Calculated properties

Task: estimate the DD-r2SCAN result for the H-C pair (Hᵢ–C_O) in m-HfO₂ (O site surrounded by 3 Hf atoms averaging 2.08 Å away, m_tot(q = +2) = 1 μB, m_tot(q = +1) = 0 μB) (remark: it has rearranged away from the named sites; one charge is never the lowest (negative U); the host also self-traps holes; such barriers missed their lab check, and real ones can be far lower).
Answer: classical capture barrier from the configuration-coordinate curves (hole capture at charge +1) 0.69 eV and Marcus capture barrier (hole capture at charge +1) 0.67 eV